HgCdOTe in I2₁2₁2₁, 1 + 1 superlattice
functional: DFT-PBEsol
formation energy from the elements: -0.40 eV/atom

Mg₂GeSiN₄ in I4̄
functional: BLYP
remark: doubtful
reciprocal of the direction-averaged inverse hole effective mass: 1.452 mₑ

CoNiSi2 in P21/m, 2 + 2 superlattice
functional: PBEsol+DMFT
calculated band gap Eg: 0.00 eV

ZrTiTaVN2 in Pmm2, 1 + 1 superlattice
functional: DFT-r2SCAN
ρ_calc: 8.594 g/cm^3
avg. NN distance rNN: 2.068 Å
lattice constant a: 4.535 Å
unit-cell parameter b: 4.536 Å
unit-cell edge length c: 7.495 Å
average distance from Ti to its 5 nearest neighbors: 2.232 Å

GaPdZr in P6₃/mmc
functional: PBEsol+DMFT
long-time d-shell moment in the paramagnet (maximum over sites): 0.017 μB
largest instantaneous d-electron local moment: 0.795 μB
quasiparticle mass renormalisation: 1.008

IrFeRh₆ in P3̄m1, 2 + 2 superlattice
functional: MACE-MPA-0 (machine-learned potential)
volume per atom: 14.0 Å³ per atom

α-cristobalite germanium dioxide
functional: DFT-HSE06
reciprocal of the direction-averaged inverse hole effective mass: 2.829 mₑ

B1 zinc selenide
functional: HSE12s
calculated band gap Eg: 0.00 eV
experiment: ZnSe (F-43m): band gap 2.69 eV (direct)

B19 TiAu in Pmma
functional: AM05
formation energy from the elements: -0.42 eV/atom

Ni₂TeSe₃S₃ in P31m, 1 + 1 superlattice
functional: DFT-HSE06
density of states N(E) averaged over approximately EF ± 0.4 eV: 0.391 states/eV per atom

InCu₃ in Pm3̄m
functional: DFT-r2SCAN
volume per atom: 13.9 Å³ per atom

Ni₃RuTaTi in R3m
functional: DFT-r2SCAN
ρ_calc: 10.66 g/cm^3
avg. NN distance rNN: 2.497 Å
lattice constant a: 4.698 Å
unit-cell edge length c: 12.37 Å
average distance from Ni to its 6 nearest neighbors: 2.389 Å

Ni₃PtMn₂ in P4/mmm
functional: DFT-PBEsol
spin polarization around the Fermi energy: 17.91 %
maximum site-projected spin moment: 3.168 μB

SmMnGa in P4/nmm
functional: DFT-PBEsol
density of states N(E) averaged over approximately EF ± 0.4 eV: 3.125 states/eV per atom
spin polarization around the Fermi energy: 70.58 %
maximum site-projected spin moment: 5.497 μB

GaMnZrC in P6̄m2
functional: DFT-PBEsol
lattice constant a: 3.114 Å
unit-cell edge length c: 12.87 Å
ρ_calc: 7.005 g/cm^3
avg. NN distance rNN: 2.248 Å
average distance from Ga to its 6 nearest neighbors: 2.787 Å

NiCo₃ in P4/mmm
functional: DFT-HSE06
calculated band gap Eg: 0.00 eV

NbGeO₄ in P4̄2₁m, 2 + 2 superlattice
functional: DFT-PBEsol
calculated band gap Eg: 0.00 eV

CaLaTeSe in P4/mmm, 1 + 1 superlattice
functional: DFT-r2SCAN
calculated band gap Eg: 0.00 eV

AgRu₄MoNb₂ in P4/mmm
functional: DFT-r2SCAN
volume per atom: 15.3 Å³ per atom

SrPd2Al in Pmmn
functional: DFT-r2SCAN
volume per atom: 22.2 Å³ per atom

ReLaRb₂N₄ in I4̄
functional: DFT-PBEsol
volume per atom: 21.1 Å³ per atom

Ni₃NbTa in P4mm, 1 + 1 superlattice
functional: MACE-MPA-0 (machine-learned potential)
bulk elastic modulus: 172 GPa

BaGa3Al in I4mm
functional: DFT-r2SCAN
lattice constant a: 4.584 Å
unit-cell edge length c: 10.79 Å
ρ_calc: 5.471 g/cm^3
avg. NN distance rNN: 2.816 Å
average distance from Ba to its 16 nearest neighbors: 3.519 Å

FeVMnSi in I4̄m2, 3 + 3 superlattice
functional: DFT-PBEsol
remark: doubtful
volume per atom: 11.4 Å³ per atom